In₄Al₃P₆Sb (R3m) by PET-OMAD-S (machine-learned potential) → wavenumber of the lowest-lying optical phonon at the Brillouin zone centre (negative if imaginary) 29.31 cm^-1
intermetallic Ti₂FePt₉ (P4/mmm) by GGA-PBEsol (remark: not the ground state) → wavenumber of the lowest-lying optical phonon at the Brillouin zone centre (negative if imaginary) 69.01 cm^-1
sodium zinc lead antimonide (NaZnPbSb) (F4̄3m) by GGA-PBEsol → wavenumber of the lowest-lying optical phonon at the Brillouin zone centre (negative if imaginary) 66.50 cm^-1
intermetallic MnNbZn₆ (P4/mmm) by HSE → wavenumber of the lowest-lying optical phonon at the Brillouin zone centre (negative if imaginary) 111.8 cm^-1
intermetallic AgCu₇ (Fm3̄m) by EAM (force field) → wavenumber of the lowest-lying optical phonon at the Brillouin zone centre (negative if imaginary) 56.39 cm^-1
intermetallic NbCrW (P4̄m2) by PET-OMat-S (machine-learned potential) → wavenumber of the lowest-lying optical phonon at the Brillouin zone centre (negative if imaginary) 93.42 cm^-1
CoCu4 (P42/m) by EAM (force field) → wavenumber of the lowest-lying optical phonon at the Brillouin zone centre (negative if imaginary) 121.4 cm^-1
intermetallic YAu₄Li₂ (I4/mmm) by PET-OMAD-S (machine-learned potential) → wavenumber of the lowest-lying optical phonon at the Brillouin zone centre (negative if imaginary) 46.21 cm^-1
silver ruthenium bromide (Ag₂RuBr₆) (R3̄) by rev-vdW-DF2 → wavenumber of the lowest-lying optical phonon at the Brillouin zone centre (negative if imaginary) 30.03 cm^-1
TaCo5 (P-62m) by SevenNet-l3i5 (machine-learned potential) → wavenumber of the lowest-lying optical phonon at the Brillouin zone centre (negative if imaginary) 104.0 cm^-1
BaMoS3 (Pm-3m) by GGA-PBEsol → wavenumber of the lowest-lying optical phonon at the Brillouin zone centre (negative if imaginary) 62.54 cm^-1
Na2AuGaF6 (C2/m) by GGA-PBEsol → wavenumber of the lowest-lying optical phonon at the Brillouin zone centre (negative if imaginary) 48.75 cm^-1
gadolinium copper oxide (GdCuO₂) (P6₃/mmc) by SevenNet-l3i5 (machine-learned potential) → wavenumber of the lowest-lying optical phonon at the Brillouin zone centre (negative if imaginary) 30.38 cm^-1
C₆H₁₈N₈O₆Se₂ (P1̄) by rVV10 → wavenumber of the lowest-lying optical phonon at the Brillouin zone centre (negative if imaginary) 41.39 cm^-1
Pb4Zn2S3Se3 (C2/m) by SevenNet-l3i5 (machine-learned potential) → wavenumber of the lowest-lying optical phonon at the Brillouin zone centre (negative if imaginary) -42.26 cm^-1
Cd₃SeTe₂ (I4/mmm) by WC → wavenumber of the lowest-lying optical phonon at the Brillouin zone centre (negative if imaginary) 17.52 cm^-1